First-principles data

Ba5Sb2O2 (Ima2) was studied in r²SCAN, where its mean atomic volume equals 35 Å³/atom. Within r²SCAN, Zr5CuPb3 (P63/mcm) is found to have a mean atomic volume of 22 Å³/atom. Ba5Ga4Se10 (Fmm2) (start: r²SCAN) was studied in G₀W₀@r2SCAN, where its lowest direct QP gap from one-shot GW starting from r2SCAN equals 3.39 eV and its minimum direct gap minus fundamental gap from G0W0 on top of r2SCAN equals 0.00 eV. The (110) surface of Co5SiB2 (I4/mcm) was studied in r²SCAN, where its surface energy equals 2.5 J/m².